First-principles data

DFT (PBEsol) gives the (11-20) face of CdMnTe₂ (P3m1) (4.5 Å thick) (remark: not the ground state) a surface formation energy of 0.29 J/m^2.
PW91 gives the (100) surface of In2GaP3 (Imm2) (6.0 Å film) a calculated E_g of 0.53 eV.
PBE+D3(BJ) predicts that a sheet of Ga2SeS (P3m1) (2 layers) has an electron affinity (EA) of 3.82 eV.
DFT (PBEsol) gives an As atom occupying a Ge lattice site (As_{Ge}) (site 2 of 3) in ordered Ge₀.₃Si₀.₇ (R3m) (1 of 9 replaced) (remark: doubtful: it includes the strain energy of another functional's geometry) a ΔE_sub of 0.50 eV.